Q: What does MACE-MPA-0 (machine-learned potential) give for Sn substituting for Zn in Sc2ZnAl3 in P63/mmc (1 in 6)?
A: The substitution energy is 0.45 eV.

Q: What does PBEsol give for Ta substituting for Nb in K3ZrNb2O9 in P-3m1 (1 in 6) (remark: doubtful: two programs disagree under PBEsol)?
A: The substitution energy is -0.71 eV.

Q: What does HSE06 give for Mo substituting for Hf (site 2 of 3) in Hf3Ti3C2N4 in P3m1 (1 in 12)?
A: The substitution energy is 2.52 eV.

Task: estimate the r2SCAN result for a rhenium substitutional on manganese in L12 Mn₃Ge in Pm-3m, No. 221 (substitution level 1/24).
Answer: substitution energy 0.18 eV

Q: What does PET-OMat-S (machine-learned potential) give for a nickel substitutional on rhodium in a sheet of RhSbS₃ (substitution level 1/8)?
A: The substitution energy is 0.71 eV.

Q: What does LDA give for a cobalt substitutional on rhodium in NaRhSe₂ in R-3m, No. 166 (substitution level 1/7) (remark: doubtful: it includes the strain energy of another functional's geometry)?
A: The substitution energy is 0.36 eV.

Q: What does r2SCAN give for Fe substituting for Rh (site 2 of 2) in RhSi3As2 in P1 (1 in 6)?
A: The substitution energy is 2.14 eV.

Q: What does PBEsol give for a lead substitutional on sodium in Fr₂NaAlCl₆ in Fm-3m, No. 225 (substitution level 1/4)?
A: The substitution energy is 3.80 eV.

Task: estimate the vdW-DF2 result for a copper substitutional on manganese in Sr₂MnTe₂F₂ in P-4m2, No. 115 (substitution level 1/4) (remark: doubtful: it includes the strain energy of another functional's geometry).
Answer: substitution energy 1.04 eV

Q: What does MACE-MPA-0 (machine-learned potential) give for a chromium substitutional on germanium (site 1 of 3) in IrGe₄ in P3₁21, No. 152 (substitution level 1/24)?
A: The substitution energy is 0.60 eV.

Task: estimate the BEEF-vdW result for a fluorine substitutional on oxygen (site 5 of 7) in Ba₂Ti₁₃O₂₂ in Cmce, No. 64 (substitution level 1/44).
Answer: substitution energy 0.49 eV

Q: What does N12 give for La substituting for Sr (3-fold site) in Sr5Pd2In in Fmmm (1 in 20) (remark: doubtful: it includes the strain energy of another functional's geometry)?
A: The substitution energy is -0.26 eV.

Task: estimate the r2SCAN+D3(BJ) result for a palladium substitutional on silicon in Mg₂SiO₄ in P-3m1, No. 164 (substitution level 1/6).
Answer: substitution energy 9.94 eV

Q: What does MACE-MPA-0 (machine-learned potential) give for a boron substitutional on nitrogen (next to 3 Ta and 2 Y) in YTa₂N₄ in Cmcm, No. 63 (substitution level 1/24)?
A: The substitution energy is 3.93 eV.

Task: estimate the rVV10 result for a tin substitutional on tantalum in TaS₂ in R-3m, No. 166 (substitution level 1/8).
Answer: substitution energy 2.90 eV

Q: What does PET-OMat-S (machine-learned potential) give for a silicon substitutional on palladium in L12 TiPd₃ in Pm-3m, No. 221 (substitution level 1/24)?
A: The substitution energy is 0.89 eV.

Task: estimate the PET-MAD-S 1.6 (machine-learned potential) result for Se substituting for P in Ca5SbP2 in Fmmm (1 in 8).
Answer: substitution energy -1.06 eV

Task: estimate the PET-OMat-S (machine-learned potential) result for a nickel substitutional on platinum in Ta₅VPt₂ in P-4m2, No. 115 (substitution level 1/8).
Answer: substitution energy 1.45 eV

Q: What does HSE06 give for V substituting for Nb (8-fold site) in Nb4Mo3Cr in P4/mmm (1 in 16)?
A: The substitution energy is 0.18 eV.

Task: estimate the optB88-vdW result for a bismuth substitutional on sulfur (next to 2 Mo and 1 Nb) in NbMo₃S₃Se₅ in Cm, No. 8 (substitution level 1/6) (remark: doubtful: it includes the strain energy of another functional's geometry).
Answer: substitution energy 2.29 eV

Q: What does r2SCAN+SOC give for a silver substitutional on tin (6-fold site) in Sn₃As₂Se₆ in P-3, No. 147 (substitution level 1/9) (remark: doubtful: it includes the strain energy of another functional's geometry)?
A: The substitution energy is 0.32 eV.

Task: estimate the PBEsol result for an arsenic substitutional on niobium in cubic perovskite BaNbO₃ in Pm-3m, No. 221 (substitution level 1/7).
Answer: substitution energy 4.81 eV

Task: estimate the PET-MAD-S 1.6 (machine-learned potential) result for a magnesium substitutional on aluminum (site 4 of 6) in Al₃AsSb₂ in Pm, No. 6 (substitution level 1/12).
Answer: substitution energy 0.10 eV

Q: What does r2SCAN+D3(BJ)-ATM give for a zinc substitutional on calcium in LiCa₃SbO₆ in R-3c, No. 167 (substitution level 1/12)?
A: The substitution energy is 4.42 eV.